When AlBN₂ (P2₁/c) is calculated with r2SCAN, the total magnetic moment per atom is 0.00 μB/atom.